DFT results

Q: What does HSE06 ΔSCF give for a Si atom (bonded to 4 Si at 2.32 to 2.38 Å; 2.5 Å from the defect's centre; 1.4 Å into the Si from the interface) at an O vacancy with added H (charge -1; 1.1 Å into the Si from the interface) in a stack of model 2 of the SiO₂/Si(001) interface (remark: atoms' shifts narrowly missed their lab check; one small model of the interface; the passivant doesn't stay bonded at the defect; the frozen core made Si's shifts 12% too large in test molecules)?
A: The Si 2p core-level shift (CLS) referenced to the same atom in the defect-free cell is -1.22 eV.